We ran r2SCAN+rVV10//rev-vdW-DF2 on Ni(CO)4 adsorbed on Al/Ni-terminated NiAl(110) precovered with 22.4 Ni per nm² (0.94 nm² cell) (remark: the same calculation in rev-vdW-DF2 missed its lab check on clean surfaces; the surface itself rearranges; may include the slab's own magnetism; an adsorbed state may be short-lived; it may split as it lands; it binds differently on the clean surface) and found that its change in adsorption energy from the clean surface (positive if weaker) is -2.32 eV.

When a freestanding (100) thin film (t = 0.56 nm) of PtSi (Pnma) (8-atomic-layer slab, both surfaces Si-terminated, unrelaxed spacing of 0.96 Å to the subsurface Pt layer, T = 300 K, transport along [010]) is calculated with DFT-r2SCAN (remark: not checked against measurements), the ballistic conductance per width (Fermi level shifted by -0.2 eV) is 5.81 G₀/nm, the ballistic conductance per width (Fermi level shifted by -0.1 eV) is 6.14 G₀/nm, the ballistic conductance per width (Fermi level shifted by +0.1 eV) is 4.61 G₀/nm and the ballistic conductance per width (Fermi level shifted by +0.2 eV) is 4.44 G₀/nm.

When the gas-phase reaction Hf(MeCp)Et3 → Hf(MeCp)HEt2 + C2H4 is calculated with PBE0-D3(BJ)//ωB97M-V (remark: not checked against measurements; the saddle lies below the separated products), the activation enthalpy at 298 K (one step) is 113.5 kJ/mol.

We ran rev-vdW-DF2//r2SCAN+rVV10 on the reaction NiCp2 → C10H9Ni* + H* (by C-H scission; NiCp2 = bis(cyclopentadienyl)nickel) on bare Ru(0001) surface (1.01 nm² surface unit cell) (remark: not checked against measurements) and found that its reaction energy (from the separated reactants to the adsorbed products, with the surface annealed) is -4.29 eV.